1. TiSiC2 (space group P3m1, No. 156), +1% uniaxial strain along [1-100]: r2SCAN meta-GGA average strain perpendicular to the loading direction -0.310 %
2. AlInScN3 (space group P3m1, No. 156), +3% uniaxial strain along [0001]: DFT (PBEsol) average strain perpendicular to the loading direction -0.489 %